We ran HSE06 on r2SCAN geometries on Cl on C's site at the threading edge (a-type) dislocation in SiC (space group P63mc) (4H polytype, Burgers vector 1/3⟨11-20⟩, line along [0001], glide plane (1-100), lowest core structure found, one defect per 10.1 Å of line) (remark: not checked against measurements) and found that its most stable charge state (at the core, Fermi level at mid-gap) is 1 e, its most stable charge state (in the bulk, Fermi level at mid-gap) is 3 e, its transition level above the bulk valence band (+2/+1, at the core) is 1.01 eV, its transition level above the bulk valence band (+3/+2, in the bulk) is 1.83 eV, its transition level above the bulk valence band (+2/+1, in the bulk) is 2.27 eV and its transition level above the bulk valence band (+1/0, in the bulk) is 2.54 eV.
When Ru_i in amorphous WO3 (Fermi energy at midgap) is calculated with PBEsol on r2SCAN geometries (remark: not checked against measurements; a learned potential made the glass), the most stable charge state is 4 e.
When an extra W atom in amorphous LaAlO3 (Fermi level at mid-gap) is calculated with HSE06 on r2SCAN geometries (remark: not checked against measurements; a learned potential made the glass), the most stable charge state is 4 e.
We ran DD-PBE0 on r2SCAN geometries on Mo_i in amorphous GeS2 (Fermi energy at midgap) (remark: not checked against measurements; a learned potential made the glass; no lower charge was tried; the guest binds to a flaw of the glass in some cells) and found that its most stable charge state is 0.00 e.
When an extra Pb atom in organosilicate glass (SiCOH) whose bridges are one-quarter CH2 (Fermi energy at midgap) is calculated with r2SCAN+rVV10 on r2SCAN geometries (remark: not checked against measurements; the glass is a bond-switching model; no lower charge was tried), the most stable charge state is 0.00 e.
We ran r²SCAN on an extra Y atom in amorphous ZrO2 (Fermi level at mid-gap) (remark: not checked against measurements; a learned potential made the glass) and found that its most stable charge state is 3 e.
We ran r2SCAN+rVV10 on r2SCAN geometries on an extra Zr atom in hydrogenated amorphous silicon nitride (SiN:H) with 20% H (Fermi level at mid-gap) (remark: not checked against measurements; the glass is a bond-switching model; no lower charge was tried; the guest binds to a flaw of the glass in some cells) and found that its most stable charge state is 0.00 e.
When Ir_i in amorphous GeO2 (Fermi energy at midgap) is calculated with PBEsol on r2SCAN geometries (remark: not checked against measurements; a learned potential made the glass), the most stable charge state is 1 e.
We ran r2SCAN+rVV10 on r2SCAN geometries on K_i in amorphous HfAl2O5 (Fermi energy at midgap) (remark: not checked against measurements; a learned potential made the glass) and found that its most stable charge state is 1 e.
We ran PBEsol on r2SCAN geometries on one Ag interstitial in hydrogenated amorphous silicon carbide, a-SiC:H, at 42% H (Fermi energy at midgap) (remark: not checked against measurements; the glass is a bond-switching model; no lower charge was tried) and found that its most stable charge state is -1 e.
We ran DD-PBE0 on r2SCAN geometries on Rh_i in amorphous Al2SiO5 (Fermi energy at midgap) (remark: not checked against measurements; a learned potential made the glass) and found that its most stable charge state is 1 e.
We ran r²SCAN on Co_i in amorphous WO3 (Fermi energy at midgap) (remark: not checked against measurements; a learned potential made the glass) and found that its most stable charge state is 2 e.
When Co_i in amorphous AlN (Fermi energy at midgap) is calculated with r²SCAN (remark: not checked against measurements; a learned potential made the glass), the most stable charge state is 1 e.
When Sn_i in amorphous TiO2 (Fermi energy at midgap) is calculated with DD-PBE0 on r2SCAN geometries (remark: not checked against measurements; a learned potential made the glass), the most stable charge state is 4 e.
We ran HSE06 on r2SCAN geometries on Ni on Ga's site at the As core of the Frank partial of vacancy type in GaAs (space group F-43m) (Burgers vector 1/3⟨111⟩, line along ⟨110⟩, fault plane (111), lowest core structure found, one defect per 16.0 Å of line) (remark: not checked against measurements) and found that its most stable charge state (at the core, Fermi level at mid-gap) is -1 e, its most stable charge state (in the bulk, Fermi level at mid-gap) is -1 e, its transition level above the bulk valence band (0/-1, in the bulk) is 0.11 eV and its transition level above the bulk valence band (-1/-2, in the bulk) is 1.26 eV.
We ran HSE06 on r2SCAN geometries on amorphous SiOCN with 11% H and one added Y atom (Fermi energy at midgap) (remark: not checked against measurements; the glass is a bond-switching model) and found that its most stable charge state is 1 e.
When La_i in amorphous Y2Si2O7 (Fermi energy at midgap) is calculated with PBEsol on r2SCAN geometries (remark: not checked against measurements; a learned potential made the glass), the most stable charge state is 3 e.
We ran r2SCAN+rVV10 on r2SCAN geometries on Sn_i in amorphous Si2N2O (Fermi energy at midgap) (remark: not checked against measurements; a learned potential made the glass; no lower charge was tried; the guest binds to a flaw of the glass in some cells) and found that its most stable charge state is 0.00 e.
We ran DD-PBE0 on r2SCAN geometries on Ni_i in amorphous InGaZnO4 (Fermi energy at midgap) (remark: not checked against measurements; a learned potential made the glass) and found that its most stable charge state is 2 e.
We ran PBEsol on r2SCAN geometries on an extra rhodium atom in amorphous SiOₓ where x = 1.75 (Fermi energy at midgap) (remark: not checked against measurements; the glass is a bond-switching model) and found that its most stable charge state is 0.00 e.
When an extra W atom in hydrogenated amorphous carbon (a-C:H) with 36% H (Fermi level at mid-gap) is calculated with HSE06 on r2SCAN geometries (remark: not checked against measurements; the glass is a bond-switching model; no lower charge was tried; an electronic state is unsure), the most stable charge state is 0.00 e.
When W_i in amorphous Al3O3N (Fermi energy at midgap) is calculated with PBEsol on r2SCAN geometries (remark: not checked against measurements; a learned potential made the glass; a higher charge may be more stable), the most stable charge state is 3 e.
We ran HSE06 on r2SCAN geometries on Be_i at the Lomer dislocation in Si (space group Fd-3m, no. 227) (Burgers vector 1/2⟨110⟩, line along ⟨110⟩, glide plane (001), core structure: 5/7 ring, one defect per 15.4 Å of line) (remark: not checked against measurements; the crystal between the cell's cores is strongly sheared) and found that its most stable charge state (at the core, Fermi level at mid-gap) is 0.00 e, its most stable charge state (in the bulk, Fermi level at mid-gap) is 1 e, its transition level above the bulk valence band (+2/0, at the core) is 0.34 eV, its transition level above the bulk valence band (+2/+1, in the bulk) is 0.42 eV and its transition level above the bulk valence band (+1/0, in the bulk) is 0.89 eV.
We ran r²SCAN on Rh_i in amorphous GeS2 (Fermi energy at midgap) (remark: not checked against measurements; a learned potential made the glass; no lower charge was tried; the guest binds to a flaw of the glass in some cells) and found that its most stable charge state is -1 e.